Computed values

| formula | space group | system | method | remark | result |
|---|---|---|---|---|---|
| amorphous In-Ga-Zn oxide (In:Ga:Zn = 4:1:1) | - | Ga atom (bonded to 4 O; 3.81 Å from the defect) at interstitial H (charge -1; as a hydroxyl; nearest metals Zn at 2.4 Å, In at 2.7 Å, In at 3.1 Å, Ga at 3.1 Å and Ga at 3.2 Å) | r2SCAN meta-GGA | not checked against measurements; a learned potential made the glass; it may ionize in a larger cell; metals trap two of the electrons, and in HSE06 such forms are almost never as stable as charge +1; includes a lasting rearrangement of the glass; without the cell's charged background, about 0.2 eV higher per unit of positive charge; with the core hole its sign may differ | initial-state Ga 1s binding-energy shift (relative to its element's mean in the defect-free film) 0.08 eV; initial-state Ga 1s binding-energy shift (relative to the same atom without the defect) 0.14 eV |
| one O atom on free-standing monolayer h-BN with a four-atom hole (one N and its three neighbours) whose 6 rim atoms are replaced by O | - | - | rev-vdW-DF2 on r²SCAN+rVV10 geometries | r2SCAN+rVV10 missed the one such barrier measured; the top is that of leaving the landing site, not of the opening itself; assumes that the spin changes freely; changing places with one of the sheet's atoms may be far easier; partly strain, at r2SCAN+rVV10's lattice constant | barrier to pass through the sheet from where it lands 2.19 eV |
| reaction ScCp2Cl* → Sc(cyclo[CCHCHCHCH])CpCl* + H* on Al/Sc-terminated Al3Sc(111) precovered with 5.4 C2H5 per nm² | - | slab area 2.03 × 10⁻¹⁴ cm² per cell | RPBE//rev-vdW-DF2 | the barrier may be too high, as the path starts above the reactants' lowest state; it binds differently on the clean surface | energy of the transition state less that on the clean surface, both relative to the gas 2.90 eV |
| Cu | Fm-3m | randomly placed Ag atoms on Cu sites, 5.8 per 100 lattice sites | r²SCAN on PBEsol geometries | - | density of states at the Fermi level 0.29 states/(eV atom) |